With PBEsol, we obtain for Ba2RuFeO6 (I4/mmm) a magnetic moment of 0.48 μB/atom.

When unstrained Fe3Si (D0_3 (AlFe3 type), Fm-3m) is measured, the saturation moment per atom is 1.21 μB (6.5 K). With PBEsol, we obtain for Fe3Si (Fm-3m) (+2.4% uniaxial strain along [001], other dimensions held) a magnetic moment of 1.23 μB/atom.

Calculations on Na2ScTiO4 (No. 10) with r2SCAN yield a magnetic moment of 0.12 μB/atom.

With r2SCAN, we obtain for IrNi12Ga3 (No. 123) a magnetic moment of 0.32 μB/atom.

With LAK, we obtain for TiReS4 (No. 164) a magnetic moment of 0.14 μB/atom.

With PBEsol, we obtain for ScNiNO (No. 47) a magnetic moment of 0.00 μB/atom.

With WC, we obtain for Sc5Co4Pb (No. 123) a magnetic moment of 0.04 μB/atom.

Calculations on Pd9Ni2Au (No. 123) (at a pressure of 9 GPa) with LDA yield a magnetic moment of 0.24 μB/atom.

Calculations on Co3NiAl2 (No. 8) with OFR2 yield a magnetic moment of 0.61 μB/atom.

With rVV10, we obtain for Fe3SiTe2 (No. 194) a magnetic moment of 0.97 μB/atom.

Calculations on ScTi2VO6 (No. 146) (R3 site ordering, fraction of unlike pairs = 100%) with r2SCAN yield a magnetic moment of 0.40 μB/atom.

With PBEsol, we obtain for YReCo4 (F-43m) (remark: doubtful: two programs disagree under PBEsol) a magnetic moment of 0.97 μB/atom.